Calculated properties

crystal, space group, system, method, remark, "f_res,min from the phonon scattering phase shifts, sharp or broad resonance [THz]"
BN (boron nitride), F-43m, "substitutional H impurity at the N site (HN), neutral, H relaxed off-center", r2SCAN + T-matrix, not checked against measurements, 10
w-aluminum nitride, -, "substitutional Sn impurity at the Al site (SnAl), q = -1", r2SCAN + T-matrix, not checked against measurements; the defect's scattering is probably a little low; a charged defect's resonance can depend on the cell's size, 2.4
3C-SiC, F-43m, "Cl on C's site, charge +3", PBEsol (partly with r2SCAN force constants) + T-matrix, "not checked against measurements; the defect's scattering is probably a little low; a charged defect's resonance can depend on the cell's size; from a small supercell, whose images affect the defect strongly", 6.5
corundum-type gallium(III) oxide, -, "substitutional Zn impurity at the Ga site (ZnGa), q = -1", r2SCAN + T-matrix, not checked against measurements; the defect's scattering is probably a little low; a charged defect's resonance can depend on the cell's size, 4.1
cubic diamond (carbon), -, "Sb at a substitutional site (SbC), q = +1", r2SCAN + T-matrix, not checked against measurements, 6.7
ZnInGaO4 (indium gallium zinc oxide), R3m, "substitutional Mg impurity at the Ga site (MgGa), ordered cell, defect charge -1", PBEsol (partly with r2SCAN force constants) + T-matrix, "not checked against measurements; the defect's scattering is probably a little low; a charged defect's resonance can depend on the cell's size; the real, disordered material conducts heat much less well", 2.5
bixbyite indium(III) oxide, Ia-3, "vacant O lattice site, q = +2", PBEsol (partly with r2SCAN force constants) + T-matrix, not checked against measurements; the defect's scattering is probably a little low; a charged defect's resonance can depend on the cell's size; the change in the bonds probably reaches beyond the atoms calculated; a lower structure may have been missed; this charge state may not be the stable one, 3.1